Relaxed structures from a DFT study of interstitial O near the interface of HfO2/SiO2 on Si(110)

They can include metastable forms and reference structures, such as a clean host or a free molecule. Learned potentials proposed many of the starting structures, and made any amorphous part.

A periodic cell (H4Hf34O131Si122), relaxed in r2SCAN:
291
Lattice="10.8885 0 0 0 11.549 0 -0.6497 0.8591 35.8661" pbc="T T T"
Si 2.429 5.847 0.178
Si 6.732 7.954 0.245
Si 2.572 9.856 0.241
Si 6.771 3.935 0.342
Si 8.029 5.97 0.293
Si 1.199 7.902 0.312
Si 7.928 10.019 0.301
Si 6.52 0.355 0.507
Si 8.126 2.027 0.491
Si 2.602 2.12 0.459
Si 1.13 3.93 0.532
Si 1.249 0.211 0.552
Si 3.948 5.951 2.085
Si 5.327 7.896 2.175
Si 3.906 9.787 2.219
Si 9.344 9.841 2.247
Si 5.368 4.049 2.269
Si 9.352 5.966 2.28
Si 10.739 7.905 2.276
Si 5.205 0.19 2.39
Si 10.783 0.156 2.443
Si 9.453 2.084 2.4
Si 3.948 2.16 2.367
Si 10.712 4.042 2.437
Si 2.605 5.975 4.112
Si 6.656 0.173 4.238
Si 8.003 2.107 4.246
Si 6.676 4.058 4.223
Si 8.022 5.984 4.213
Si 1.203 7.881 4.205
Si 6.634 7.883 4.156
Si 2.584 9.783 4.195
Si 8.012 9.797 4.197
Si 1.26 0.173 4.301
Si 2.558 2.144 4.261
Si 1.222 4.076 4.3
Si 5.294 0.19 6.147
Si 5.299 4.053 6.132
Si 3.927 5.97 6.093
Si 9.373 5.979 6.143
Si 5.293 7.883 6.092
Si 10.754 7.885 6.148
Si 3.947 9.804 6.127
Si 9.371 9.802 6.137
Si 10.735 0.184 6.158
Si 3.946 2.126 6.153
Si 9.38 2.12 6.172
Si 10.737 4.058 6.216
Si 7.999 5.978 8.047
Si 6.619 7.884 8.028
Si 1.236 11.736 8.031
Si 6.642 0.198 8.069
Si 2.585 2.124 8.073
Si 8.011 2.125 8.101
Si 1.221 4.043 8.14
Si 6.647 4.046 8.063
Si 2.59 5.958 8.067
Si 1.239 7.897 8.064
Si 2.596 9.817 8.068
Si 7.986 9.803 8.061
Si 9.421 5.993 9.914
Si 10.704 11.725 9.869
Si 3.901 2.134 10.027
Si 9.411 2.12 10.014
Si 5.318 4.024 10.01
Si 3.925 5.928 10.035
Si -0.13 7.915 9.972
Si 5.256 7.882 9.951
Si 3.919 9.824 10.037
Si 9.358 9.813 9.978
Si 5.279 11.75 9.989
Si -0.153 4.069 10.072
Si 6.859 4.019 11.818
Si 8.096 5.994 11.809
Si 6.708 7.874 11.78
Si 1.124 11.733 11.756
Si 2.371 2.169 11.854
Si 1.249 7.867 11.882
Si 8.039 9.821 11.946
Si 6.675 11.769 11.871
Si 8.118 2.057 11.986
Si 2.552 5.94 11.992
Si 2.524 9.845 11.976
Si 1.032 4.071 12.133
Si 5.374 4.095 13.543
Si 5.151 0.438 13.621
Si 3.829 2.341 13.607
Si 5.385 8.005 13.675
Si -0.126 11.716 13.71
Si 4.072 6.005 13.81
Si 9.287 6.001 13.817
Si -0.066 7.786 13.794
Si 9.498 9.691 13.848
Si 4.099 9.922 13.753
Si 9.226 1.901 14.122
Si 10.448 3.995 14.162
O 1.243 11.86 14.678
H 5.85 0.711 14.879
H 8.292 6.22 14.906
O 6.371 8.338 14.947
O 3.276 2.782 15.135
O 5.626 3.949 15.216
O 0.85 7.81 15.195
O 3.502 5.477 15.301
O 8.765 9.342 15.294
O 8.233 1.486 15.402
O 3.859 9.697 15.381
O 0.262 4.232 15.667
Si 4.097 4.03 15.855
Si 7.279 9.232 15.932
O 6.845 10.79 16.112
Si 1.254 11.542 16.251
O 0.428 10.159 16.401
Si 7.604 0.592 16.628
Si 0.922 8.627 16.581
Si 3.445 9.914 16.906
O 2.702 11.358 16.935
O 0.504 1.16 17.017
Si -0.128 4.507 17.203
O 2.415 8.686 17.209
O 7.184 8.485 17.345
O 4.034 3.922 17.446
O 9.406 5.396 17.355
O 6.513 1.417 17.525
O 8.783 11.669 17.641
O -0.06 8.018 17.682
O 10.41 3.175 18.044
O 1.066 5.258 18.005
O 4.532 9.929 18.107
Si 0.471 1.935 18.41
O 7.041 5.89 18.63
Si 8.632 5.764 18.704
O 1.929 2.321 19.023
Si 6.492 1.811 19.108
O 8.97 7.339 19.165
Hf 6.838 7.944 19.175
Si 10.469 8.009 19.237
O 7.288 3.177 19.333
Hf 3.637 3.714 19.361
Hf 9.11 11.149 19.498
Si 1.245 5.553 19.613
O -0.116 1.021 19.65
O 4.757 7.91 19.664
Si 4.211 9.487 19.657
O 4.986 2.062 19.757
O 2.831 5.59 19.858
O 7.7 9.638 19.862
O 7.246 0.625 19.971
O 0.576 6.992 19.996
O 10.37 9.456 19.96
O 8.986 4.993 20.087
O 2.715 9.813 20.122
O 0.572 4.368 20.478
O 5.01 4.78 20.507
Hf 6.986 4.557 20.724
O 5.21 10.129 20.751
O 6.687 6.72 21
Hf 1.593 1.485 21.095
O 2.982 2.973 21.161
Hf 4.467 6.641 21.412
O 9.023 11.306 21.538
Hf 6.894 10.776 21.597
O 3.162 12.043 21.785
Hf 10.085 4.661 21.92
Hf 4.573 2.118 22.008
O 3.07 7.974 22.007
O 0.708 11.209 22.005
O 6.383 3.062 22.051
O 9.538 7.455 22.068
Hf 2.482 10.009 22.138
Hf 9.981 9.439 22.213
O 8.07 5.031 22.541
O 7.774 9.214 22.558
O 5.645 12.013 22.629
O 9.446 2.864 22.668
O 3.377 5.584 22.801
Hf 7.72 7.15 22.784
O 1.008 2.154 22.871
O 0.931 8.795 22.937
O 0.504 5.555 22.985
O 5.587 7.427 23.084
Hf 10.133 0.872 23.258
Hf 1.764 6.992 23.442
O 3.724 2.894 23.747
Hf 7.58 2.921 23.729
O 3.785 10.04 23.75
O 8.234 0.991 23.918
O 9.752 10.461 23.894
O 5.944 4.731 24.415
Hf 3.974 4.841 24.544
Hf 4.865 8.502 24.61
O 6.298 10.133 24.622
Hf 4.994 11.686 24.592
O 8.31 6.858 24.74
O 6.025 1.915 24.752
Hf 1.894 2.284 24.787
O 3.307 7.156 24.821
O 0.171 1.11 25.053
O 3.144 0.754 25.289
O 2.039 4.276 25.288
O 0.651 6.822 25.334
Hf 8.29 10.53 25.431
O 7.933 3.562 25.621
Hf 7.127 5.501 25.962
O 5.824 7.109 25.989
Hf 9.797 7.423 26.098
O 9.857 9.33 26.11
O 8.827 12.025 26.514
O 3.834 5.447 26.646
O 4.5 9.273 26.607
Hf 6.416 2.406 26.703
O 5.364 11.849 26.654
Hf 1.695 5.704 26.821
O 1.586 2.026 26.913
O 7.379 9.698 27.029
O 4.36 2.588 27.132
Hf -0.149 12.021 27.094
O 6.162 4.363 27.329
O 8.58 6.168 27.273
Hf 3.255 0.794 27.422
O 1.688 10.845 27.421
Hf 4.421 7.353 27.463
O 0.115 4.619 27.554
O 2.428 7.576 27.609
O -0.082 7.34 27.926
Hf 5.762 10.179 27.901
Hf 1.049 9.068 28.285
Hf 4.368 4.177 28.405
O -0.447 1.757 28.487
O 2.43 4.555 28.47
O 6.749 1.969 28.565
Hf 1.029 3.033 28.724
O 10.325 10.356 28.659
Hf 9.755 5.67 28.899
O 4.821 6.064 29.038
O 5.375 8.493 28.951
O 4.319 11.43 28.995
O 2.662 1.837 29.262
O 8.134 11.562 29.302
O 8.241 4.696 29.742
Si 7.329 1.29 29.893
Si 9.421 10.814 29.986
O 0.185 4.41 30.116
O 1.706 8.975 30.082
O 4.684 3.301 30.308
O 8.718 9.252 30.398
O 9.727 6.929 30.461
Hf 4.157 1.135 30.576
O 8.349 2.267 30.668
Hf 5.274 7.194 30.65
O -0.293 11.632 30.775
O 6.088 0.9 30.852
Si 8.166 3.819 31.091
O 7.144 7.315 31.171
Si 8.661 7.794 31.253
O 3.966 8.435 31.387
O 8.533 10.369 31.43
Si 2.37 8.525 31.499
O 0.463 2.401 31.615
Si 0.066 3.973 31.689
Si 5.165 4.055 31.711
O 4.714 5.581 31.721
O 6.771 3.983 31.886
O 1.782 7.076 31.917
Si -0.14 0.966 32.105
O 9.404 4.184 32.11
O 3.367 11.756 32.115
O 1.154 4.684 32.646
O 1.96 9.553 32.666
O 4.44 3.069 32.804
O 9.02 8.2 32.752
O 9.348 1.127 32.898
Si 2.325 11.055 33.135
O 0.944 11.886 33.109
Si 1.342 6.206 33.191
O -0.127 6.585 33.718
Si 9.614 7.624 34.115
Si 4.366 3.037 34.433
Si 8.988 1.14 34.468
O 2.338 6.417 34.474
O 2.791 10.942 34.698
O 8.16 2.48 34.886
O 2.821 3.052 34.911
O 5.127 4.39 34.936
O 8.459 6.833 34.914
H 5.172 8.773 34.926
O 8.196 11.319 34.854
O 5.046 1.669 34.992
O -0.62 8.818 34.99
O -0.501 1.236 35.231
H -0.469 4.599 35.266

A periodic cell (H4Hf34O131Si122), relaxed in r2SCAN:
291
Lattice="10.8885 0 0 0 11.549 0 -0.6497 0.8591 35.8661" pbc="T T T"
Si 2.386 5.834 0.168
Si 2.531 9.851 0.246
Si 6.744 3.936 0.329
Si 7.993 5.986 0.255
Si 1.172 7.892 0.323
Si 6.688 7.961 0.262
Si 7.901 10.011 0.341
Si 6.496 0.346 0.543
Si 8.09 2.03 0.514
Si 2.573 2.11 0.462
Si 1.097 3.919 0.534
Si 1.21 0.208 0.554
Si 3.915 5.948 2.077
Si 5.289 7.896 2.185
Si 3.873 9.789 2.223
Si 5.344 4.053 2.261
Si 9.323 5.962 2.253
Si 10.716 7.896 2.285
Si 9.323 9.832 2.269
Si 5.172 0.189 2.413
Si 10.753 0.154 2.449
Si 9.426 2.083 2.414
Si 3.922 2.164 2.368
Si 10.685 4.04 2.441
Si 2.584 5.974 4.113
Si 6.652 4.06 4.218
Si 8.001 5.983 4.199
Si 1.181 7.878 4.212
Si 6.608 7.88 4.16
Si 2.557 9.783 4.2
Si 7.987 9.794 4.211
Si 1.238 0.175 4.302
Si 6.633 0.173 4.251
Si 2.535 2.147 4.263
Si 7.977 2.108 4.257
Si 1.198 4.078 4.303
Si 5.281 4.055 6.132
Si 3.908 5.971 6.094
Si 9.352 5.981 6.135
Si 5.275 7.883 6.099
Si 3.928 9.805 6.129
Si 9.354 9.802 6.146
Si 5.273 0.191 6.157
Si 10.716 0.186 6.161
Si 3.928 2.129 6.155
Si 9.361 2.123 6.178
Si 10.717 4.061 6.22
Si 10.735 7.885 6.155
Si 7.985 5.981 8.045
Si 6.605 7.886 8.033
Si 1.222 11.739 8.032
Si 6.627 0.201 8.076
Si 2.571 2.128 8.076
Si 7.997 2.127 8.108
Si 1.206 4.047 8.142
Si 6.634 4.049 8.061
Si 2.577 5.961 8.07
Si 1.225 7.899 8.068
Si 2.582 9.819 8.072
Si 7.971 9.805 8.069
Si 9.41 5.998 9.913
Si 10.694 11.729 9.873
Si 3.892 2.139 10.027
Si 9.402 2.124 10.018
Si 5.31 4.029 10.01
Si 3.916 5.932 10.036
Si -0.14 7.92 9.977
Si 5.247 7.886 9.96
Si 3.91 9.828 10.041
Si 9.348 9.817 9.982
Si 5.27 11.754 9.996
Si -0.164 4.075 10.074
Si 6.857 4.025 11.814
Si 8.092 6.001 11.812
Si 6.703 7.881 11.79
Si 1.12 11.736 11.757
Si 2.363 2.174 11.853
Si 1.243 7.874 11.886
Si 6.673 11.776 11.876
Si 8.116 2.062 11.992
Si 2.545 5.947 11.992
Si 2.522 9.85 11.983
Si 8.035 9.826 11.953
Si 1.027 4.077 12.133
Si 5.368 4.105 13.533
Si 5.151 0.451 13.625
Si 3.824 2.349 13.602
Si 5.385 8.014 13.69
Si -0.123 11.719 13.713
Si 4.068 6.016 13.807
Si 9.287 6.008 13.821
Si -0.064 7.793 13.802
Si 4.102 9.933 13.761
Si 9.498 9.696 13.853
Si 9.234 1.907 14.127
Si 10.451 4.003 14.164
O 1.251 11.855 14.676
H 5.848 0.73 14.883
H 8.29 6.224 14.908
O 6.366 8.336 14.97
O 3.276 2.79 15.132
O 5.628 3.957 15.203
O 0.859 7.82 15.2
O 3.501 5.484 15.297
O 8.765 9.345 15.298
O 8.246 1.488 15.409
O 3.868 9.722 15.391
O 0.274 4.247 15.665
Si 4.101 4.038 15.847
Si 7.281 9.239 15.942
O 6.846 10.799 16.108
Si 1.26 11.549 16.253
O 0.436 10.165 16.41
Si 7.617 0.592 16.631
Si 0.939 8.635 16.587
Si 3.458 9.933 16.919
O 2.703 11.372 16.948
O 0.505 1.174 17.003
Si -0.113 4.523 17.201
O 2.432 8.699 17.214
O 4.052 3.932 17.436
O 9.422 5.412 17.352
O 7.201 8.511 17.367
O 6.538 1.425 17.534
O 8.791 11.651 17.642
O -0.035 8.023 17.692
O 10.424 3.191 18.041
O 1.079 5.273 18.006
O 4.551 9.953 18.115
Si 0.483 1.948 18.398
O 7.067 5.899 18.647
Si 8.659 5.775 18.71
O 1.945 2.331 19.003
Si 6.525 1.816 19.117
O 8.998 7.349 19.173
Hf 6.869 7.954 19.197
Si 10.498 8.018 19.248
O 7.327 3.178 19.348
Hf 3.666 3.739 19.352
Hf 9.132 11.147 19.501
O -0.102 1.031 19.637
Si 1.268 5.563 19.614
O 4.789 7.928 19.668
Si 4.249 9.508 19.668
O 5.016 2.078 19.753
O 2.855 5.604 19.847
O 7.732 9.632 19.916
O 7.268 0.624 19.981
O 0.603 7.002 20.008
O 10.401 9.465 19.969
O 9.019 5.001 20.088
O 2.75 9.829 20.126
O 0.599 4.381 20.485
O 5.04 4.799 20.503
Hf 7.016 4.571 20.727
O 5.248 10.138 20.771
O 6.721 6.743 21.019
Hf 1.629 1.491 21.061
O 3.007 2.988 21.136
Hf 4.501 6.66 21.418
O 9.055 11.313 21.535
Hf 6.93 10.793 21.633
O 3.192 12.06 21.792
Hf 10.109 4.665 21.928
Hf 4.599 2.139 21.983
O 3.101 7.985 22.016
O 0.744 11.236 21.977
O 6.41 3.076 22.061
O 9.551 7.477 22.082
Hf 2.498 10.021 22.137
Hf 10.009 9.461 22.234
O 8.09 5.047 22.525
O 5.658 12.04 22.628
O 9.447 2.889 22.7
O 7.829 9.255 22.658
O 1.027 2.209 22.808
O 3.411 5.589 22.79
Hf 7.752 7.148 22.817
O 0.959 8.802 22.932
O 0.52 5.565 23.001
O 5.616 7.425 23.102
Hf 10.176 0.906 23.218
Hf 1.786 6.998 23.447
O 3.773 2.92 23.728
Hf 7.582 2.911 23.753
O 3.76 10.035 23.773
O 8.233 0.956 23.851
O 9.875 10.536 23.892
O 5.992 4.664 24.444
Hf 4.028 4.877 24.538
Hf 4.878 8.504 24.628
O 6.255 10.15 24.603
Hf 4.94 11.698 24.565
Hf 1.913 2.342 24.737
O 8.362 6.698 24.74
O 6.073 1.864 24.811
O 3.332 7.122 24.826
O 0.21 1.196 24.996
O 3.108 0.804 25.249
O 2.107 4.322 25.282
Hf 8.27 10.63 25.321
O 0.702 6.851 25.357
O 7.963 3.526 25.655
O 5.864 7.07 25.939
O 9.6 9.208 25.939
Hf 7.167 5.457 25.999
Hf 9.799 7.354 26.112
O 8.928 12.099 26.423
O 4.529 9.212 26.628
O 5.205 11.809 26.632
Hf 6.438 2.383 26.744
O 3.914 5.455 26.678
Hf 1.756 5.726 26.816
O 1.592 2.083 26.886
O 7.377 10.097 27.015
Hf -0.102 12.091 27.045
O 4.396 2.6 27.18
O 8.576 6.169 27.331
Hf 3.241 0.823 27.409
O 6.229 4.318 27.417
O 1.75 10.848 27.383
Hf 4.52 7.313 27.484
O 0.143 4.706 27.565
O 2.481 7.568 27.625
Hf 5.732 10.247 27.904
O -0.104 7.446 27.976
Hf 1.164 9.05 28.283
Hf 4.393 4.195 28.439
O 6.78 1.67 28.52
O -0.429 1.764 28.496
O 2.458 4.572 28.472
O 6.195 8.229 28.501
O -0.509 10.439 28.462
Hf 1.028 3.067 28.697
Hf 9.756 5.696 28.974
O 4.288 11.468 29.009
O 4.842 6.077 29.13
O 2.621 1.855 29.271
O 4.971 8.669 29.257
O 8.008 11.314 29.617
O 8.245 4.625 29.716
Si 9.456 10.615 29.796
Si 7.283 1.17 29.96
O 0.183 4.361 30.133
O 1.782 8.966 30.099
O 4.666 3.293 30.324
O 9.058 9.155 30.271
Hf 4.079 1.134 30.598
O 8.325 2.195 30.622
O 9.687 6.758 30.641
Hf 5.294 7.13 30.805
O 6.012 0.919 30.919
O -0.529 11.42 30.87
Si 8.158 3.746 31.061
O 7.158 7.499 31.193
Si 8.723 7.906 31.217
Si 2.347 8.453 31.546
O 0.38 2.287 31.584
O 3.944 8.313 31.571
Si 0.029 3.876 31.691
Si 5.17 3.986 31.746
O 4.75 5.521 31.837
O 6.774 3.908 31.874
O 1.703 7.007 31.888
Si -0.265 0.871 32.096
O 9.371 4.079 32.105
O 3.255 11.71 32.094
O 1.079 4.613 32.675
O 9.045 8.385 32.731
O 1.896 9.479 32.699
O 4.427 2.991 32.815
O 9.25 1.101 32.915
Si 2.231 11.002 33.129
O 0.828 11.79 33.091
Si 1.242 6.16 33.175
O -0.224 6.585 33.678
Si 9.566 7.686 34.07
Si 4.341 2.995 34.448
Si 8.944 1.136 34.493
O 2.247 6.392 34.451
O 2.721 10.938 34.687
O 8.368 6.913 34.834
O 8.117 2.474 34.91
O 2.795 3.026 34.914
O 5.104 4.355 34.927
H 5.132 8.804 34.939
O 8.17 11.311 34.896
O 5.017 1.635 35.022
O 10.247 8.818 35.007
O -0.527 1.251 35.221
H -0.506 4.599 35.269

A periodic cell (H4Hf34O131Si122), relaxed in r2SCAN:
291
Lattice="10.8885 0 0 0 11.549 0 -0.6497 0.8591 35.8661" pbc="T T T"
Si 2.377 5.878 0.164
Si 6.739 3.995 0.341
Si 7.99 6.04 0.263
Si 1.168 7.942 0.305
Si 6.684 8.015 0.268
Si 2.513 9.917 0.276
Si 7.89 10.069 0.358
Si 6.483 0.408 0.533
Si 8.082 2.087 0.54
Si 2.574 2.167 0.479
Si 1.087 3.967 0.544
Si 1.205 0.27 0.588
Si 3.906 5.991 2.078
Si 5.284 7.938 2.191
Si 3.87 9.831 2.235
Si 5.34 4.102 2.273
Si 9.317 6.012 2.26
Si 10.711 7.945 2.276
Si 9.309 9.878 2.284
Si 5.165 0.236 2.41
Si 9.406 2.14 2.442
Si 3.921 2.213 2.382
Si 10.726 0.21 2.463
Si 10.675 4.088 2.451
Si 2.576 6.014 4.115
Si 6.643 4.105 4.231
Si 7.996 6.025 4.207
Si 1.172 7.918 4.207
Si 6.6 7.918 4.167
Si 2.548 9.823 4.206
Si 7.976 9.832 4.224
Si 1.228 0.216 4.305
Si 6.624 0.212 4.253
Si 2.527 2.188 4.271
Si 7.961 2.151 4.279
Si 1.19 4.119 4.31
Si 5.27 4.091 6.14
Si 3.897 6.005 6.099
Si 9.346 6.014 6.141
Si 5.264 7.916 6.103
Si 3.918 9.838 6.134
Si 5.264 0.224 6.159
Si 10.709 0.219 6.166
Si 3.919 2.162 6.161
Si 9.354 2.156 6.19
Si 10.71 4.094 6.226
Si 10.729 7.918 6.153
Si 9.346 9.835 6.153
Si 1.215 0.216 8.037
Si 7.977 6.008 8.049
Si 6.597 7.912 8.035
Si 6.619 0.227 8.079
Si 2.563 2.153 8.082
Si 7.988 2.154 8.116
Si 1.199 4.073 8.146
Si 6.625 4.075 8.067
Si 2.567 5.987 8.076
Si 1.216 7.925 8.068
Si 2.573 9.845 8.076
Si 7.963 9.832 8.074
Si 9.403 6.016 9.916
Si 10.686 11.749 9.876
Si 9.394 2.143 10.024
Si 3.886 2.158 10.032
Si 5.303 4.048 10.015
Si 3.909 5.951 10.041
Si -0.149 7.938 9.975
Si 5.24 7.905 9.961
Si 3.904 9.847 10.043
Si 9.339 9.836 9.987
Si 5.262 11.773 10
Si -0.172 4.093 10.077
Si 6.849 4.037 11.82
Si 8.086 6.012 11.816
Si 6.697 7.891 11.787
Si 1.114 11.75 11.758
Si 2.358 2.187 11.858
Si 1.238 7.885 11.878
Si 6.664 11.788 11.881
Si 8.107 2.074 11.996
Si 2.539 5.957 11.998
Si 8.026 9.838 11.956
Si 2.514 9.862 11.98
Si 1.021 4.088 12.133
Si 5.362 4.11 13.541
Si 5.141 0.453 13.632
Si 3.818 2.355 13.61
Si 5.376 8.015 13.683
Si -0.127 11.721 13.715
Si 4.059 6.019 13.816
Si 9.283 6.011 13.823
Si -0.069 7.795 13.791
Si 4.093 9.934 13.755
Si 9.493 9.698 13.85
Si 9.228 1.909 14.125
Si 10.447 4.003 14.162
O 1.248 11.851 14.678
H 5.834 0.724 14.896
H 8.291 6.233 14.914
O 6.361 8.336 14.959
O 3.27 2.794 15.14
O 5.623 3.961 15.212
O 0.861 7.817 15.183
O 3.498 5.488 15.31
O 8.765 9.336 15.296
O 8.239 1.484 15.404
O 3.854 9.706 15.382
O 0.278 4.232 15.66
Si 4.097 4.04 15.857
Si 7.28 9.227 15.936
O 6.847 10.786 16.11
Si 1.261 11.537 16.253
O 0.434 10.155 16.408
Si 7.617 0.582 16.626
Si 0.934 8.623 16.575
Si 3.452 9.913 16.911
O 2.704 11.354 16.948
O 0.51 1.16 17.009
Si -0.1 4.504 17.198
O 2.424 8.681 17.21
O 4.049 3.922 17.447
O 9.433 5.39 17.352
O 7.199 8.481 17.351
O 6.532 1.408 17.529
O 8.796 11.651 17.634
O -0.047 8.003 17.671
O 10.439 3.176 18.047
O 1.097 5.255 17.995
O 4.548 9.921 18.104
Si 0.492 1.929 18.406
O 7.072 5.873 18.633
Si 8.662 5.748 18.705
O 1.956 2.302 19.014
Si 6.526 1.793 19.111
O 9 7.322 19.169
Hf 6.873 7.925 19.18
Si 10.499 7.995 19.229
O 7.327 3.155 19.34
Hf 3.667 3.705 19.362
Hf 9.136 11.13 19.488
O -0.093 1.007 19.642
Si 1.28 5.546 19.603
O 4.795 7.893 19.658
Si 4.246 9.47 19.655
O 5.02 2.046 19.757
O 2.865 5.576 19.853
O 7.733 9.618 19.869
O 7.274 0.603 19.972
O 0.614 6.986 19.986
O 10.4 9.439 19.956
O 9.018 4.977 20.086
O 2.75 9.789 20.122
O 0.603 4.364 20.468
O 5.049 4.766 20.498
Hf 7.024 4.538 20.727
O 5.247 10.107 20.751
O 6.727 6.702 21.011
Hf 1.64 1.446 21.07
O 3.016 2.944 21.153
Hf 4.519 6.624 21.411
O 9.058 11.287 21.527
Hf 6.933 10.749 21.603
O 3.205 12.011 21.782
Hf 10.125 4.657 21.916
Hf 4.616 2.086 21.989
O 3.105 7.943 21.998
O 0.75 11.177 21.98
O 6.416 3.046 22.056
O 9.58 7.419 22.078
Hf 2.52 9.98 22.137
Hf 10.022 9.411 22.209
O 8.106 5.011 22.541
O 7.827 9.188 22.566
O 5.684 11.992 22.63
O 9.482 2.859 22.664
O 1.046 2.123 22.837
O 3.444 5.545 22.789
Hf 7.765 7.118 22.812
O 0.972 8.769 22.942
O 0.568 5.525 22.976
O 5.636 7.412 23.094
Hf 10.161 0.857 23.212
Hf 1.813 6.969 23.432
O 3.782 2.852 23.739
Hf 7.617 2.909 23.735
O 3.823 10.007 23.753
O 8.266 0.971 23.893
O 9.801 10.464 23.869
O 6.01 4.708 24.417
Hf 4.05 4.807 24.525
Hf 4.914 8.485 24.623
O 6.335 10.12 24.606
Hf 5.022 11.667 24.593
O 6.072 1.886 24.773
Hf 1.932 2.223 24.75
O 8.373 6.794 24.761
O 3.364 7.118 24.787
O 0.199 1.092 25.012
O 2.075 4.221 25.23
O 3.163 0.708 25.285
O 0.673 6.757 25.346
Hf 8.319 10.544 25.395
O 7.99 3.527 25.63
Hf 7.196 5.461 25.996
O 5.89 7.074 26.006
O 9.833 9.294 26.034
Hf 9.84 7.401 26.146
O 8.838 12.049 26.503
O 3.868 5.421 26.635
O 4.569 9.247 26.622
Hf 6.468 2.345 26.723
Hf 1.708 5.54 26.726
O 5.371 11.815 26.653
O 1.601 2.021 26.887
O 7.424 9.741 27.013
O 4.392 2.556 27.146
Hf -0.119 12.051 27.059
O 2.367 7.628 27.166
O 6.214 4.291 27.33
O 8.613 6.16 27.322
Hf 3.281 0.771 27.43
Hf 4.492 7.347 27.464
O 1.709 10.856 27.466
O 0.12 4.612 27.557
Hf 5.841 10.188 27.946
O -0.087 7.417 28.017
Hf 4.407 4.167 28.393
O 2.455 4.525 28.443
Hf 1.051 9.113 28.404
O -0.441 1.745 28.49
O 10.287 10.455 28.497
O 6.718 1.84 28.591
O 2.69 7.79 28.622
Hf 1.031 3.018 28.722
O 5.522 8.462 28.917
Hf 9.771 5.681 28.98
O 4.963 6.025 29.001
O 4.335 11.426 29.019
O 2.624 1.797 29.258
O 7.867 11.337 29.489
O 8.258 4.607 29.697
Si 9.314 10.635 29.788
Si 7.23 1.217 29.971
O 0.196 4.347 30.134
O 4.627 3.288 30.305
O 1.377 9.204 30.32
O 8.877 9.188 30.262
Hf 4.08 1.126 30.601
O 9.653 6.796 30.61
Hf 5.278 7.209 30.623
O 8.314 2.185 30.651
O 10.156 11.482 30.861
O 6.001 0.93 30.97
Si 8.142 3.751 31.055
O 7.116 7.464 31.208
Si 8.665 7.91 31.211
O 3.823 8.404 31.159
Si 2.262 8.532 31.518
O 0.372 2.28 31.602
Si 0.024 3.878 31.698
Si 5.135 4.053 31.696
O 4.722 5.589 31.694
O 6.742 3.942 31.833
O 1.698 7.056 31.895
Si -0.323 0.872 32.09
O 9.361 4.091 32.094
O 3.232 11.776 32.12
O 1.067 4.642 32.667
O 9.026 8.402 32.713
O 4.402 3.102 32.813
O 2.11 9.446 32.841
O 9.232 1.162 32.95
O 0.765 11.671 32.999
Si 1.232 6.192 33.168
Si 2.236 11.025 33.154
O -0.238 6.61 33.669
Si 9.56 7.721 34.057
Si 4.335 3.076 34.444
Si 8.966 1.192 34.529
O 2.231 6.413 34.451
O 2.681 11.091 34.723
O 8.368 6.963 34.844
O 2.792 3.084 34.931
O 5.094 4.432 34.941
H 5.126 8.857 34.946
O 8.195 11.368 34.94
O 5.028 1.715 35.005
O 8.154 2.532 34.961
O -0.633 8.861 34.976
O -0.472 1.291 35.198
H -0.513 4.639 35.278
